crystal; symmetry; system; functional; remark; CBM effective mass [m₀]
sinoite (Si2N2O); -; +3.6% [100]/[010] shear strain; r²SCAN; -; 0.46
Ca2MgO3; No. 164; -; r²SCAN; -; 0.69
HgBe4S3Se2; No. 44; -; GGA-PBEsol; -; 0.33
AlGaTe2; No. 8; +1.5% biaxial strain parallel to (001); TM; doubtful; 0.29
CdSnSi2O6; No. 148; -; rev-vdW-DF2; -; 1.03
K4F3Br; No. 47; -; HSE06; -; 0.50
C6Cl6; No. 14; -; rVV10; -; 0.75
SnC2N2Te2; No. 2; -; r2SCAN+rVV10; doubtful; 1.04
Si2C3; No. 12; -1% [100] uniaxial strain; PBEsol+D3(BJ); -; 0.58
Bi2AlS4I; No. 12; -; GGA-PBEsol; -; 0.22
SrPb2Te3; No. 164; -; LDA; -; 0.16
Cs2SnPbSe6; No. 1; -; GGA-PBEsol; -; 0.49